Calculated properties

At the MACE-MPA-0 (machine-learned potential) level, Ag7Cu2 (space group P-31m) shows a formation energy of 0.07 eV atom⁻¹.